Calculated properties

compound & symmetry & case & method & result \\
\hline
(100)-oriented ordered In$_{0.4}$Ga$_{0.6}$Sb surface & I$\bar{4}$m2 & film thickness 8.9 Å & PBEsol & surface energy 0.49 J/m2 \\
Hf$_3$Ba$_3$As$_5$P & Cm & - & HSE06 & formation energy -1.24 eV/atom \\
(100)-oriented Al$_2$Ni$_3$Co$_2$ surface & C2/m & film thickness 3.7 Å & PBEsol & work function 4.35 eV \\
Ru2OsP12 & P1 & - & B3LYP & median energy of the optical transitions 5.604 eV \\